Calculated properties

We ran r²SCAN+U on NaBa2Ni3O6 (C2/m, No. 12) and found that its electron effective mass is 25.00 m₀.
When Y2HfCo (Pnma, No. 62) is calculated with r2SCAN, the C_abs/V of a small sphere in water (400–700 nm) is 15 μm²/μm³ and the C_abs/V of a small sphere in water (700–1350 nm) is 5.1 μm²/μm³.
When Au8Ga2Ge (C2/m, No. 12) is calculated with r2SCAN, the C_abs/V of a small sphere in water (400–700 nm) is 15 μm²/μm³ and the C_abs/V of a small sphere in water (700–1350 nm) is 2.4 μm²/μm³.
When tin-119 Mössbauer spectra of InSn4 (Immm, No. 71) is calculated with r2SCAN, the average Mössbauer isomer shift (IS) referenced to CaSnO3 or SnO2 is 2.94 mm/s.
We ran r2SCAN on MnIrCuGa (F-43m, No. 216) and found that its E_f is -0.29 eV/atom.
We ran r2SCAN on YRu2Zn2C (P4/mmm, No. 123) and found that its d_NN(Ru–C) is 2.03 Å, its Zn–Zn nearest-neighbor distance is 2.36 Å and its d_NN(Y–C) is 2.71 Å.
We ran r²SCAN+rVV10 on LiAlP2Se6 (C2, No. 5) and found that its absolute value of eQV_zz/h at the aluminum nucleus is 1.42 MHz, its highest ν_NQR(Al) is 0.420 MHz, its principal component of the electric field gradient at the phosphorus site is -0.149 ×10²¹ V/m² and its EFG asymmetry parameter η at the P site is 0.62.
When CdSbCl (Ima2) is calculated with r²SCAN+rVV10, the conduction-band density-of-states effective mass is 0.38 m₀, the effective conduction band density of states (300 K) is 5.8e+18 per cm³, the energy of the next conduction band above the lowest one is 1.38 eV, the hole effective mass is 0.27 m₀, the m*_DOS,h is 0.43 m₀ and the valence-band effective DOS at 300 K is 7.1e+18 per cm³.
We ran r²SCAN+SOC on YMoN3 (Ama2) and found that its spin splitting ΔE_VB is 9 meV and its conduction band spin-splitting energy is 0.00 meV.
We ran r2SCAN on V2WRu5 (Pbam, No. 55) and found that its real part of the dielectric function at 633 nm is 15 and its imaginary part of the dielectric function at 633 nm is 50.
When ScZrCu6 (Pmm2) is calculated with r2SCAN, the stiffness matrix element C11 is 209 GPa, the stiffness matrix element C12 is 88.7 GPa, the stiffness matrix element C13 is 102 GPa, the stiffness matrix element C22 is 189 GPa, the stiffness matrix element C23 is 111 GPa and the stiffness matrix element C33 is 184 GPa.
When Ir4Sn3Si (Pm, No. 6) is calculated with r2SCAN, the K_0 is 160 GPa.
When PdRhTe (Pnma, No. 62) is calculated with r2SCAN, the stiffness matrix element C44 is 34.0 GPa, the stiffness matrix element C55 is 40.2 GPa and the stiffness matrix element C66 is 24.8 GPa.
When TbCoSi3 (I4mm, No. 107) is calculated with r2SCAN, the interband ε_2 at 0.5 eV is 39, the interband ε_2 at 0.75 eV is 33, the interband ε_2 at 1 eV is 23, the interband ε_2 at 1.25 eV is 26, the interband ε_2 at 1.5 eV is 34 and the interband ε_2 at 2 eV is 26.
When MnV2Te6 (C2/m, No. 12) is calculated with r²SCAN+rVV10, the Bader volume averaged over Mn sites is 12.2 Å³, the Bader volume averaged over V sites is 11.5 Å³ and the Bader volume averaged over Te sites is 33.4 Å³.
When Ra2EuWO6 (Fm-3m, No. 225) is calculated with r2SCAN, the real part of the dielectric function at 633 nm is 3.3 and the imaginary part of the dielectric function at 633 nm is 0.00.